{"compound": "reaction Ni(tmeda)Cl2(g) + 5/3 Al(CH3)3(g) → NiAl(s) + 2/3 AlCl3(g) + tmeda(g) + 5/2 C2H4(g) + 5/2 H2(g)", "system": "tmeda: tetramethylethylenediamine", "method": "RPBE//rev-vdW-DF2", "remark": "this method missed its lab check, putting depositions too far uphill", "electronic reaction energy [eV]": -0.32, "reaction free energy with each gas at 1 bar (200 °C) [eV]": -3.03, "reaction free energy with each gas at 1 bar (300 °C) [eV]": -3.49, "reaction free energy with each gas at 1 bar (400 °C) [eV]": -3.95}